Computed values

Task: estimate the r2SCAN ΔSCF on r2SCAN+rVV10 geometries result for a surface Si atom (bonded to 3 Si, and to O of the adsorbate; level with the adsorbate-free surface's top heavy atom) beside reacted acetone (turned into C3H7O (with H from the slab, on Si)) on H–Si(111) (one Si–H bond per top-layer atom) (coverage 0.87 per nm²) (remark: other products may be lower).
Answer: Si 2p3/2 core-level binding energy (CLBE, from the surface's pre-adsorption vacuum level, aligned to one measured peak) 104.70 eV, silicon 2p3/2 core-electron binding energy shift (ΔCEBE) from the same level in the substrate 0.71 eV, Si 2p3/2 BE shift from the substrate line (initial-state part only) 0.36 eV and final-state component of the Si 2p3/2 CLS (referenced to the substrate line) 0.35 eV